With DFT (PBEsol), we obtain for B1 In1 N1 P1 in P3m1 (at p = 12 GPa) a softest optical mode frequency at q = 0 (negative if unstable) of 116.6 cm-1.

Calculations on Al4 S1 Se3 in P3m1 with r2SCAN+D3(BJ) yield a me* of 0.49 m_e.

Calculations on a sheet of Sn1 Te4 V1 with DFT (PBE) yield an E_vac − EF of 4.9 eV.

With DFT (PBE), we obtain for PbGeO4 in I41md (on the lattice of PbSiO4) an avg. NN distance rNN of 1.903 Å and an average nearest-neighbor distance at the 4-coordinate Ge site of 1.869 Å.